[rev-vdW-DF2 with HSE06 band edges] ZrO2 [P42/nmc], B on O's site, with the pure elements as reservoirs (remark: an unsure finite-size correction; not checked against measurements): formation energy with Fermi level in mid gap = 1.02 eV, most stable charge with Fermi level in mid gap = 5 e